DFT results

[r²SCAN] low-density a-InGaZnO4 (ρ = 5.53 g/cm³), O atom (neighbours In at 2.06 Å (which has 6 O), In at 2.12 Å (5 O), In at 2.13 Å (6 O); 3.21 Å from the defect) at an O vacancy (charge +1; the missing O was bonded to 3 In and 1 Ga; nearest metals In at 1.7 Å, Ga at 2.0 Å, In at 2.5 Å, In at 2.5 Å and Zn at 3.3 Å) (remark: a learned potential made the glass; this form is never the stable one in HSE06): net s spin on the atom (in its PAW sphere) = 0.004 electrons, net p spin on the atom (in its PAW sphere) = 0.048 electrons